Computed values

β-Ga₂O₃, calcium–iron defect pair (Ca_Ga–Fe_Ga), charge -1, spin 5/2, on the Ga site with 6 O at a mean 2.00 Å and the Ga site with 6 O at a mean 2.00 Å, about C1 symmetry, nucleus: Ca with 6 O at 2.16 to 2.31 Å, part of the defect, 3.08 Å from the atom with the most spin / DD-PBE0 on HSE06 geometries / calcium-43 NQCC -2.83 MHz / spin density integrated over the atom's Voronoi cell 0.000 electrons
monoclinic HfO₂, calcium–vacancy defect pair (Ca_Hf–Va_O), charge -1, spin 1/2, on the O site with 3 Hf at a mean 2.08 Å, about C1 symmetry, nucleus: Ca with 6 O at 2.18 to 2.35 Å, part of the defect, 4.01 Å from the atom with the most spin / DD-PBE0 on HSE06 geometries / calcium-43 NQCC -4.80 MHz / spin density integrated over the atom's Voronoi cell 0.125 electrons